Simulation summary

rev-vdW-DF2 predicts that MnRuBr6 (C2/m) has a DOS within ~0.2 eV of EF of 0.753 states/eV per atom, a spin polarisation in the vicinity of the Fermi level of -16.32 % and a max. atomic spin moment ms of 3.886 μ_B.